Calculations on Hg5Ga16Ge3As24 (space group Pmm2) (slab: large) with r²SCAN (remark: −0.83 eV on another face) yield an E_ads(H) − E_ads(O) (r2SCAN) of -1.14 eV.